Simulation summary

Ba2ThBe2As4 [C2/m]; r²SCAN+rVV10 shifted to the HSE06 gap; refractive index n (λ → ∞): 3.31; high-frequency relative permittivity: 11.0; n at 589 nm: 3.81; long-wavelength birefringence: 0.192; optical anisotropy Δn (589 nm): 0.416; direct-transition absorption onset at α = 1 × 10⁴ cm⁻¹: 1.00 eV